Compound, Space group, Case, Theory, Result
monoclinic C5H5Cl3Zr, "P2_1/m, no. 11", at a pressure of 1.5 GPa, rVV10, harmonic average of the effective mass of holes over crystal directions 2.445 m_0
BaMn2Pb2, I4/mmm, on the lattice of BaMn2Sn2, PBEsol+DMFT, highest long-lived on-site d-electron moment in the paramagnetic (PM) phase 3.571 μB; maximum instantaneous local moment of a d shell 3.694 μB